Simulation summary

SevenNet-l3i5+D3(BJ) (machine-learned potential) gives PbOsNbLi (F4̄3m, no. 216) (remark: without LO-TO splitting) a highest-frequency Γ mode without LO–TO splitting of 351 cm⁻¹.
EAM (force field) gives MoWFe8 (Cmmm) a volume per atom of 12.4 Å3/atom.